vdW-DF-cx predicts that a V2In2O7(110) slab in C2/m (thickness t = 15.4 Å) has a net moment of 0.06 μB/atom. r2SCAN+rVV10 gives a CoMnBaP2(100) slab in I-4m2 (thickness t = 5.7 Å) (remark: doubtful) a net moment of 0.66 μB/atom. PBEsol+SOC predicts that a film, in (110) orientation, of Al5Ni (ca. 8 Å thick, outermost aluminum exchanged for cobalt) has a net moment of 0.44 μB/atom. HSE06 hybrid DFT predicts that the (100) surface of ScCoFeGe2 in I-4m2 (3.9 Å film) has a net moment of 0.80 μB/atom. GGA-PBEsol predicts that a PdPt4Fe5(110) slab in P2/m (thickness t = 6.9 Å) has a net moment of 1.73 μB/atom. GGA-PBEsol gives the (11-20) surface of FePd3 in R-3m (6.8 Å film) a net moment of 0.96 μB/atom. N12 gives an AlFe2(101) slab in I4/mmm (thickness t = 13.6 Å) a net moment of 1.39 μB/atom. HSEsol predicts that the (100) surface of SrCoNiP2 in I-4m2 (3.8 Å film) has a net moment of 0.20 μB/atom. BEEF-vdW gives a FeMnTi2(110) slab in Fm-3m (thickness t = 4.1 Å) (remark: doubtful) a net moment of 0.55 μB/atom. HSE06 hybrid DFT gives a CoBa2B2O6(010) slab in C2/m (thickness t = 7.9 Å) (remark: not the ground state) a net moment of 0.27 μB/atom. GGA-PBEsol predicts that a L12 Co3V(311) slab (thickness t = 5.2 Å) (remark: doubtful) has a net moment of 0.59 μB/atom. DFT-LDA predicts that a two-dimensional structure of CrSeI in P21/m (layer number N = 1) has a net moment of 1.00 μB/atom. DFT-LDA predicts that Co4TaZr in F-43m (remark: doubtful: the smearing may have much effect on the result) has a net moment of 0.00 μB/atom. HSE06 hybrid DFT predicts that a NiCo2Ir(11-20) slab in P-6m2 (thickness t = 3.9 Å) has a net moment of 1.60 μB/atom. N12 predicts that a film, in (010) orientation, of Zn5Co6Hf (t_film ≈ 12 Å, surface ∥ parent {110}_cubic, outermost Zn → Li) (remark: doubtful) has a net moment of 0.30 μB/atom. GGA-PBEsol gives a CuMn4Ti5(101) slab in P4/mmm (thickness t = 11.6 Å) a net moment of 0.32 μB/atom. HSE06 hybrid DFT gives Cu3Co2 in C2/m a net moment of 0.78 μB/atom. DFT-LDA predicts that a Pt2MnZr(100) slab in I4/mmm (thickness t = 12.0 Å) has a net moment of 0.92 μB/atom. r2SCAN+rVV10 predicts that the (101) surface of Co4Pt3 in I4/mmm (7.9 Å film) has a net moment of 1.28 μB/atom. vdW-DF-cx gives a corundum-type V2O3(11-20) slab (thickness t = 9.5 Å) a net moment of 0.63 μB/atom. r2SCAN meta-GGA gives a CoRu7(11-20) slab in P-6m2 (thickness t = 6.7 Å) a net moment of 0.64 μB/atom. r2SCAN meta-GGA gives IrY2LaO7 in Cmcm a net moment of 0.18 μB/atom. r2SCAN+SOC predicts that half-Heusler SnAuEr in F-43m has a net moment of 0.95 μB/atom. r2SCAN+D3(BJ)-ATM predicts that an Au2Ti(101) slab in I4/mmm (thickness t = 15.8 Å) has a net moment of 0.23 μB/atom. vdW-DF-cx gives AuAg3Ru2O10 in Pmm2 a net moment of 0.02 μB/atom. GGA-PBEsol predicts that a lacunar spinel V4GeSe8(001) slab in F-43m (thickness t = 10.0 Å) has a net moment of 0.33 μB/atom. SOGGA predicts that CoFe4Sb4 in I4/m has a net moment of 0.91 μB/atom. TASK predicts that NiLaO3 in R-3c has a net moment of 0.20 μB/atom. HSE06 hybrid DFT predicts that a VO2(110) slab in Cmcm (thickness t = 9.3 Å) has a net moment of 0.33 μB/atom. LDA (VWN) predicts that B2 CoTi has a net moment of 0.14 μB/atom. GGA-PBEsol predicts that an Al3Co2Mn(110) slab in P4/mmm (thickness t = 8.0 Å) has a net moment of 0.42 μB/atom. optB86b-vdW predicts that Co6PdMn in P-6m2 has a net moment of 1.68 μB/atom.